DFT results

Q: What does PBEsol give for CsCl-type AuSc?
A: The density of states within about 0.2 eV of the Fermi level is 0.764 states/eV per atom, the mean Fermi velocity is 5.208 10⁵ m/s, the shear modulus (Hill average) is 45.72 GPa, the Young's modulus (Hill average) is 121.4 GPa, the elastic constant C11 is 161.1 GPa and the elastic constant C12 is 95.35 GPa.

Task: estimate the r²SCAN result for CuMo3 in Pm-3m.
Answer: volume 14.5 Å³/atom

Task: estimate the PET-OMAD-S (machine-learned potential) result for D022 Pd3Nb in I4/mmm.
Answer: shear modulus (Hill average) 88.21 GPa, Young's modulus (Hill average) 231.9 GPa, elastic constant C11 285.8 GPa, elastic constant C12 175.1 GPa, elastic constant C13 163.6 GPa and elastic constant C33 301.2 GPa

Task: estimate the rev-vdW-DF2 result for boron phosphide (BP) in P-6m2.
Answer: elastic constant C33 26.30 GPa, elastic constant C44 6.08 GPa and Poisson's ratio (Hill average) 0.228
In experiments on BP (F-43m), the Poisson's ratio is 0.19.